DFT results

When the (010) facet of V2NiS4 in C2/m, No. 12 (4.8 Å thick layer) is calculated with LDA, the electron work function is 5.37 eV.

When the (110) facet of PdPtFe3Mn in Pmm2, No. 25 (6.4 Å thick layer) is calculated with HSE06, the electron work function is 4.47 eV.